{"formula": "Cu4Si4YZr", "sg": "No. 123", "xc": "PBEsol", "bulk modulus [GPa]": 143}
{"formula": "In2Pd3Zn", "sg": "No. 123", "case": "(110)-oriented surface, 11.2 Å thick film", "xc": "PBEsol", "remark": "doubtful", "density of states within about 0.2 eV of the Fermi level [states/eV per atom]": 0.400}